First-principles data

[PET-MAD-S 1.6 (machine-learned potential)] Pd7Cd (Fm-3m): Hill shear modulus = 44.27 GPa, modulus of elasticity (Hill average) = 121.5 GPa, C11 = 191.9 GPa, C12 = 142.6 GPa, C44 = 65.47 GPa, ν_VRH = 0.373
[DFT (PBEsol)] elpasolite Cs2NaInBr6: Hill shear modulus = 9.58 GPa, modulus of elasticity (Hill average) = 24.51 GPa, C11 = 37.09 GPa, C12 = 9.20 GPa, C44 = 7.42 GPa